Calculated properties

| formula | system | method | remark | log10 of the per-bond transition state theory rate in s⁻¹ at 80 °C in 1 M etchant |
|---|---|---|---|---|
| Si–O scission (cluster: Si(CH3)(OH)2-OH, model for: low-k OSG, etchant: HF, solvent: water) | 3 further explicit waters, etchant at 1 mol/L, associative path | r2SCAN-D4/SMD//B3LYP-D4 | this method missed its lab check; the change with temperature is unreliable | 1.5 |